Simulation summary

Compound, Space group, Case, Functional, Remark, Conduction band minimum below the vacuum level [eV]
monoclinic K2SnCl6, -, "(10-2) face, terminated by Cl over KCl, from the bulk band edges", HSE06, -, 3.9
LiSbF6, R-3, "(0001) surface, ending in half a plane of Li over 3 F, from the bulk band edges", r2SCAN, -, 3.6
monoclinic AlNbO4, C2/m, "(111) surface, ending in O over NbO and Al, from the bulk band edges", HSE06, -, 3.8
ordered K1.5Na0.5PO3F, P-3m1, "(10-10) face, terminated by half a plane of KNa over 2 O, from the bulk band edges", HSE06, -, -0.8
SmCrS3, Pnma, "(100) surface, ending in S over Sm, from the bulk band edges", HSE06, 4f levels left out, 5.0
TiSnS3 (titanium tin sulfide), Pnma, "(100) face, terminated by Sn over S, S, Ti and S, from the bulk band edges", HSE06, -, 4.1
Al2BiSb (aluminum bismuth antimonide), I-42d, "(110) face, terminated by Al2BiSb over Al2BiSb, from the bulk band edges", r²SCAN+rVV10, -, 3.7
BaCaVO(PO4)2, P21/c, "(10-2) face, terminated by Ba over O, from the bulk band edges", HSE06, -, 1.6